Computed values

When YNi2B2 (space group Fddd, no. 70) is calculated with DFT-PBEsol, the volume is 12.0 Å³ per atom. When Ti2SiGeO8 (space group I-4m2, no. 119) (lattice fixed to that of Zr2SiGeO8) is calculated with TPSS, the onset of strong absorption (10 per μm) is 2.516 eV, the reflectance at 589 nm is 24.93 %, the refractive index at 589 nm is 2.994, the extinction coefficient at 589 nm is 0.005, the refractive index at 193 nm is 1.112 and the extinction coefficient at 193 nm is 1.568. We ran hybrid DFT (HSE06) on Nb5Sb (space group Cmmm, no. 65) and found that its calculated band gap is 0.00 eV. We ran DFT-PBEsol on VHfCN (space group R3m, no. 160) (uniaxially strained by +1.5% along [1-100]) and found that its volume is 10.3 Å³ per atom. When InAlB2P4 (space group P3m1) (-4.5% biaxial strain in the (0001) plane) is calculated with DFT-PBEsol, the volume is 15.7 Å³ per atom. We ran DFT (LDA) on Mn2CoAl3 (space group P4/mmm, no. 123) (remark: doubtful: it relaxed to a cell whose proportions differ from the given one's by over 8%) and found that its density of states within about 0.2 eV of the Fermi level is 0.691 states/eV per atom, its spin polarisation near the Fermi level is -59.67 %, its largest spin moment on one atom is 1.711 μB, its magnetocrystalline anisotropy (positive for an easy axis) is 0.104 meV/atom, its magnetocrystalline anisotropy per volume (positive for an easy axis) is 1.430 MJ/m³ and its orbital moment of the most magnetic element is 0.060 μB. We ran HSEsol on Hg2Be2SeTe3 (space group P3m1) (+1.6% biaxial strain in the (10-10) plane) and found that its calculated band gap is 0.17 eV. We ran DFT-PBEsol on CaPbSeO6 (space group P312, no. 149) (remark: without LO-TO splitting) and found that its highest zone-center phonon frequency is 651 cm⁻¹.